First-principles data

[HSE06] β-Ga2O3 in C2/m, Fe on Ga's site next to Ge on Ga's site, charge +1, spin 5/2, on the Ga site with 4 O at a mean 1.84 Å and the Ga site with 6 O at a mean 2.00 Å, about C1 symmetry, nucleus: O with 2 Ga at 1.84 to 1.95 Å and 1 Fe at 1.93 Å, 1.93 Å from the atom with the most spin: ¹⁷O A-tensor eigenvalue of smallest magnitude = -9.61 MHz, ¹⁷O HFC principal value Aii (second largest in magnitude) = -12.8 MHz, largest-magnitude principal value of the ¹⁷O hyperfine tensor = -19.3 MHz, core-polarisation term of the isotropic ¹⁷O HFCC = 4.13 MHz
[harmonic transition-state theory on r²SCAN+rVV10//rev-vdW-DF2] reaction Ru(EtCp)2* + O* → Ru(EtCp)* + cyclo[C(CH2CH3)(O)CHCHCHCH]* on Ru(10-15) precovered with 5.9 O per nm², 1.69 nm² of surface per periodic cell (remark: the same calculation in rev-vdW-DF2 missed its lab check on clean surfaces' barriers; the layer rearranges into a higher form than its reference, and a lower one may exist; an adsorbate's ring lies on the surface, and has nearly left its metal; an adsorbed state may be short-lived; the search may have missed a lower arrangement of the layer; only an estimate, as no saddle converged; may be too fast, as any rise to the separated fragments isn't counted): log10 of the forward reaction rate per site in s⁻¹ at unit coverages and 200 °C = -11.6, log10 of the forward reaction rate per site in s⁻¹ at unit coverages and 300 °C = -7.0, log10 of the forward reaction rate per site in s⁻¹ at unit coverages and 400 °C = -3.8
[LC-ωPBE-D3(BJ)/SMD//B3LYP-D4] aqueous Ti(OH)F2-OTi(OH)3 + HCl reaction (Ti–O cleavage, TiO2 cluster model), extra explicit H2O: 3, etchant: 1 M and pre-associated, path: alternative to the lowest found, first step: metal binds the incoming group (remark: this method missed its lab check; the metal has fewer neighbors than in many solids, so may react far more easily than its film; the metal may hold too few waters; ωB97M-V's barriers on metals are below measured ones; forms with a further bridge, which can be much lower, were left out): ΔG‡(25 °C, largest rise from reactants or any earlier minimum) = 41.0 kJ/mol
[CCSD(T)//ωB97X-D3(BJ)] gas-phase dissociative ionization e⁻ + GeH2(NMe2)2 → GeH2(NMe2) + NMe2⁺ (rearranged) + 2 e⁻ (remark: not checked against measurements): Eth (thermochemical, 0 K) = 8.84 eV
[LAK ΔSCF on r²SCAN geometries] a-GaZnO (Ga:Zn = 1:1), O atom (of a hydroxyl; neighbours Ga at 1.95 Å (which has 3 O), Zn at 2.05 Å (4 O); H at 0.970 Å; 0.97 Å from the defect) at interstitial H (charge -1; as a hydroxyl; nearest metals Ga at 2.5 Å, Zn at 2.6 Å, Zn at 2.7 Å, Ga at 2.7 Å and Ga at 3.6 Å) (remark: a learned potential made the glass; metals trap two of the electrons; includes a lasting rearrangement of the glass; without the cell's charged background, about 0.2 eV higher per unit of positive charge): core-electron binding energy shift ΔCEBE of O 1s from the O mean in the defect-free film = 1.57 eV
[r2SCAN] amorphous In2O3 (a-In2O3), O atom (bonded to 4 In; 3.04 Å from the defect) at an O vacancy holding one H (charge +1; as H on metal; the missing O was bonded to 4 In; nearest metals In at 2.1 Å, In at 2.1 Å, In at 2.4 Å, In at 2.5 Å and In at 3.5 Å) (remark: not checked against measurements; a learned potential made the glass; without the cell's charged background, about 0.2 eV higher per unit of positive charge; with the core hole its sign may differ): O 1s binding energy shift in the initial-state approximation, relative to the O mean in the pristine film = 0.71 eV, defect-induced initial-state shift in the O 1s binding energy of the same atom = 0.08 eV
[r2SCAN] (001)-oriented ZrO2 surface in P4_2/nmc, No. 137, tetragonal structure, 15.7 Å slab, relaxed in the 1×1 cell, cut between atomic planes 0.56 Å apart, with O outermost on both sides, for the outermost O atom: z − z_bulk (z along the outward surface normal) = -0.04 Å, in-plane displacement from the bulk position = 0.00 Å, net Bader charge = -1.27 e, minimum O-Zr distance = 2.029 Å
[r²SCAN molecular dynamics] InGaAs2, recoiling In atom, CuAu-ordered zinc blende structure, bonded to 4 As, 144-atom cell at 0 K, kicked along [-0.52 -0.3 1], 24° from pointing at a bonded neighbour, on a line that passes 1.1 Å from the As atom 2.4 Å ahead, one trajectory after a recoil of 17.2 eV: primary knock-on atom (PKA) kinetic energy Ek at a simulation time of 7.21 fs = 16.35 eV, primary knock-on atom (PKA) kinetic energy Ek at a simulation time of 11.55 fs = 14.74 eV, primary knock-on atom (PKA) kinetic energy Ek at a simulation time of 16.17 fs = 12.04 eV, primary knock-on atom (PKA) kinetic energy Ek at a simulation time of 24.32 fs = 7.18 eV, primary knock-on atom (PKA) kinetic energy Ek at a simulation time of 33.14 fs = 5.39 eV, primary knock-on atom (PKA) kinetic energy Ek at a simulation time of 50.62 fs = 4.41 eV